Calculated properties

Ni2CuIn (#123)
functional: DFT (PBEsol)
volume: 12.8 Å³/atom